* vacant O site in amorphous In–Ga–Zn oxide (In:Ga:Zn = 2:1:1), 171-atom sample no. 4, Fermi level at the conduction band minimum, against ½O2: HISS (remark: a learned potential made the glass; not checked against measurements; the highest saddle's energy is only estimated; corrected for the glass's own relaxation) sum of the lowest formation energy and the long-range migration barrier, charge +2 3.81 eV
* NMe3 adsorbed on Si(100)-(2×1), with one H on each dimer atom, coverage 0.85 per nm², intact: rev-vdW-DF2//r2SCAN+rVV10 (remark: not checked against measurements) ΔE_ads (negative means binding) -0.28 eV
* monoclinic (P21/c) HfO2 with Mg on 9.38% of the cation sites and compensating vacancies on 4.69% of the O sites, stress-free, one quasi-random Hf29Mg3O61 cell: r2SCAN+rVV10 ⟨ε^S⟩, static relative permittivity 16.2, lowest principal static dielectric constant at constant strain 14.2, intermediate principal value of the clamped static dielectric tensor 16.8, largest eigenvalue of the static dielectric tensor at fixed strain 17.5
* anatase titania, point defect Fe_Ti, charge 0, spin 2, about D2d symmetry, nucleus: Ti with 6 O at 1.89 to 2.01 Å, 3.78 Å from the atom with the most spin, mean of 4 alike: HSE06 (remark: hardly checked against measurements for such a metal) ⁴⁷Ti principal hyperfine coupling constant (smallest in magnitude) -0.21 MHz, principal titanium-47 hyperfine parameter of intermediate magnitude -0.31 MHz, ⁴⁷Ti hyperfine matrix eigenvalue with the largest absolute value -0.74 MHz, core-polarization contribution to the ⁴⁷Ti isotropic hyperfine coupling 0.21 MHz